Calculations on hexagonal S4VW (P-6m2) with PBE+D3(BJ) yield a volume of 16.9 Å³/atom.

With HSE06@PBE, we obtain for Zn$_{4}$SnSiO$_{8}$ (I-4) (-1.5% biaxial strain in (110), no Poisson relaxation) a theoretical band gap of 3.72 eV.

Calculations on calcium tellurate (Cmcm) with r²SCAN yield a density of 4.200 g/cm³, a mean distance to the nearest neighbour of 1.900 Å, a lattice constant a of 7.448 Å, a lattice constant b of 6.717 Å, a lattice constant c of 7.323 Å and a mean distance from the Te site to its 4 nearest neighbours of 1.817 Å.

With PET-OMat-S (machine-learned potential), we obtain for ZrSiGe2 (P3m1) (remark: without LO-TO splitting) a highest zone-center phonon of 374 cm-1.